## MoPd₆Al in P4/mmm, #123, neutral vacancy on the Pd sublattice (next to 4 Al and 8 Pd), supercell size: 32 atoms
LDA results
remark: doubtful: the smearing may have much effect on the result
total spin magnetic moment of the cell: 0.001 Bohr magnetons
largest on-site spin moment: 0.000 Bohr magnetons

## TiHf₃Se₈ in P2/m, #10
LDA results
remark: doubtful: it includes the strain energy of another functional's geometry
heat of formation: -1.30 eV per atom

## delta-Pd2Al3 in P-3m1, (10-10) surface, 7.3 Å film
r2SCAN results
electronic DOS in a window of about ±0.2 eV centered on the Fermi energy: 0.319 states/eV per atom

## NiCu₂Al in I4/mmm, #139
MACE-MPA-0 (machine-learned potential) results
bulk modulus B0: 141 GPa

## Hf₃ZrS₅Te₃ in Pm, #6, neutral vacancy on the S sublattice (site 3 of 5), supercell size: 24 atoms
HSE06+D3(BJ) results
calculated ε(lowest unoccupied) − ε(highest occupied): 0.000 eV
total spin magnetic moment of the cell: 2 Bohr magnetons
largest on-site spin moment: 0.357 Bohr magnetons

## CaMgZn₂Al₂ in P3̄m1, #164, neutral antisite Ca on the Mg sublattice, supercell size: 36 atoms
HSE06 results
electronic DOS in a window of about ±0.4 eV centered on the Fermi energy: 0.317 states/eV per atom

## Pd₅HgAs in P4/mmm, #123, substitutional Ni on the Pd site (12-fold site), sublattice concentration 1/20
r2SCAN results
a: 4.007 Å
c-axis lattice parameter: 7.048 Å
average bond length at the dopant site (12 nearest neighbors): 2.827 Å
relative change in volume per atom: -0.836 %

## L12 Cu₃Al
PBEsol results
atomic volume: 12.0 Å3/atom

## In₂AlSb₃ in Imm2, #44, (010) facet, 6.8 Å thick film
r2SCAN results
VBM depth below vacuum: 4.89 eV

## AgInHfS₄ in Imma, #74, neutral antisite Ag on the Hf sublattice, supercell size: 56 atoms
r2SCAN results
mean outward relaxation of the nearest neighbours around the defect: 0.010 Å
maximum host-atom displacement: 0.096 Å

## Pb₃SnSe₂Te₂ in P4mm, #99
HSE12 results
calculated widest band gap in the vicinity of the Fermi level: 0.372 eV
calculated ε(lowest unoccupied) − ε(highest occupied): 0.372 eV

## Zr₂ZnIn in P4/mmm, #123, (110) facet, 8.6 Å thick film
r2SCAN results
electronic DOS in a window of about ±0.2 eV centered on the Fermi energy: 0.942 states/eV per atom

## Pd₈AuSn₂ in Immm, #71
r2SCAN results
electronic DOS in a window of about ±0.4 eV centered on the Fermi energy: 0.397 states/eV per atom

## TiVC in I-4m2, (100) surface, 8.2 Å film
r²SCAN+rVV10 results
electronic DOS in a window of about ±0.2 eV centered on the Fermi energy: 0.643 states/eV per atom

## Ca₄LaSe₅ in I4/mmm, #139, neutral vacancy on the Ca sublattice (site 2 of 2), supercell size: 30 atoms
r2SCAN results
electronic DOS in a window of about ±0.4 eV centered on the Fermi energy: 0.081 states/eV per atom

## CuAl₂Se₄ in I4̄2m, #121, (101) facet, 9.5 Å thick film
optB86b-vdW results
remark: doubtful: it includes the strain energy of another functional's geometry
γ_surf: 0.74 J/m2

## ScAlGe in P4/nmm
PBEsol results
bulk modulus B0: 91 GPa

## Pt4CuSe8 in R-3m
r2SCAN results
electronic DOS in a window of about ±0.4 eV centered on the Fermi energy: 0.225 states/eV per atom

## Pb₂SSe in Pm, #6, neutral vacancy on the S sublattice (site 2 of 3), supercell size: 24 atoms
HSE06 results
remark: doubtful: the k-mesh, or the interpolation on it, may be too coarse
calculated ε(lowest unoccupied) − ε(highest occupied): 0.000 eV

## MoIrCo₃Ni₃ in P4̄m2, #115, substitutional Al on the Ni site (next to 4 Co, 4 Ir and 4 Ni), sublattice concentration 1/12
PBEsol results
ΔE_sub: -1.34 eV

## PtPd₃Te₈ in P3̄m1, #164, substitutional In on the Pd site (site 2 of 2), sublattice concentration 1/9
AM05 results
electronic DOS in a window of about ±0.4 eV centered on the Fermi energy: 0.451 states/eV per atom

## Hf₃Ir₃GaGe₂ in P6̄2m, #189, (101̄0) facet, 11.3 Å thick film
PET-OMAD-S (machine-learned potential) results
γ_surf: 2.38 J/m2

## Mg₂Cu₃Zn in P6₃/mmc, #194, neutral antisite Zn on the Cu sublattice, supercell size: 36 atoms
r2SCAN results
electronic DOS in a window of about ±0.4 eV centered on the Fermi energy: 0.319 states/eV per atom

## IrPd₂Te₆ in P3̄1m, #162, neutral vacancy on the Te sublattice, supercell size: 27 atoms
PBEsol results
electronic DOS in a window of about ±0.4 eV centered on the Fermi energy: 0.436 states/eV per atom

## alpha-GeTe, substitutional Fe on the Ge site, dopant: Fe, 12.5%
PBEsol+DMFT results
highest long-lived on-site d-electron moment in the paramagnetic (PM) phase: 3.864 Bohr magnetons
instantaneous d-shell moment (maximum over sites): 3.896 Bohr magnetons

## Rb2CdZn2S4 in C2/m, (010) surface, 7.7 Å film
r2SCAN results
EA: 2.89 eV

## Mg₅Pd in P31m, #157
r2SCAN results
a: 5.287 Å
c-axis lattice parameter: 4.816 Å

## Ca₂CoPt₃Si₄ in P4̄m2, #115, neutral Ca self-interstitial, 30-atom simulation cell, with respect to the elemental phases
r²SCAN+rVV10 results
formation energy: 3.20 eV

## KNa₂P in Pmmn, #59, (100) facet, 9.8 Å thick film
PET-OMat-S (machine-learned potential) results
γ_surf: 0.36 J/m2

## Cd3HgS3Se in Cm, (010) surface, 10.4 Å film
PBEsol results
γ_surf: 0.32 J/m2

## Sn₃Ge₄Se₂Te₅ in Cm, #8, neutral antisite Sn on the Se sublattice (next to 3 Ge and 3 Sn), 42-atom simulation cell, with respect to the elemental phases
r²SCAN+rVV10+SOC results
remark: doubtful: it includes the strain energy of another functional's geometry
formation energy: 1.46 eV

## SbPS₃ in Pmn2₁, #31
r²SCAN+D3(BJ) results
remark: doubtful: the cell and its end members may not have kept one structure
E_mix (ref. Sb₂S₃ and P₂S₃, both Pnma): 51.96 meV atom⁻¹